Calculated properties

Within AFQMC, Li4OCl2 (I4/mmm, #139) is found to have a cohesive energy of the solid of 3.788 eV atom⁻¹. Within PBEsol+D3(BJ), Zn2PbO4 (Cmmm, #65) (keeping the Zn2SnO4 lattice) is found to have a computed E_gap of 0.18 eV.